At the DFT (r2SCAN) level, monoclinic AlCsS$_{2}$ (C2/c) shows a mean separation ⟨d⟩ between cesium and its 8 closest neighbors of 3.724 Å.